Compound, Space group, Case, lab value, Theory, Result
BrLi, I4/mmm, "Se substituting for Br, +2% biaxial strain in the (001) plane, 1/16 doping", -, DFT (PBE), lattice parameter a 3.973 angstrom; unit cell dimension c 5.468 angstrom; mean distance between the dopant and its 6 nearest neighbours 2.759 angstrom; change in cell volume per atom 0.720 %
Br3Zr, P63/mcm, -, "a = 6.75, c = 6.31 Å (hexagonal, X-ray powder diffraction)", PBE+D3(BJ), lattice parameter a 6.718 angstrom; unit cell dimension c 6.176 angstrom